Calculated properties

rhombohedral Sn5SeTe4 [R-3m] by PET-OMat-S (machine-learned potential) -> mean atomic volume 31.8 Å³ per atom
orthorhombic AlInN2 [Pna21], (100) surface, 14.4 Å thick layer by LAK -> valence band maximum below the vacuum level 5.44 eV